Q: What does HSE06 give for a Ca dopant on a K site in RuK2F2Cl4 (C2/m) (1 in every 8 substituted) (remark: doubtful)?
A: The theoretical largest energy gap near the Fermi level is 0.505 eV.

Q: What does PBEsol give for a Br dopant on a S site (site 2 of 3) in ordered PbS0.5Se0.5 (Pm) (1 in every 6 substituted)?
A: The theoretical energy gap between occupied and unoccupied states is 0.000 eV.

Task: estimate the HISS result for the (11-20) surface of SnPbPo2 (R-3m) (d_slab = 4.6 Å).
Answer: theoretical lowest direct band-gap energy E_dir 1.132 eV

Task: estimate the LDA result for a Cd dopant on an In site (site 1 of 2) in InAg2 (P-62m) (1 in every 9 substituted) (remark: doubtful: the k-mesh, or the interpolation on it, may be too coarse).
Answer: average DOS within approximately ±0.4 eV of the Fermi level 0.255 states/eV per atom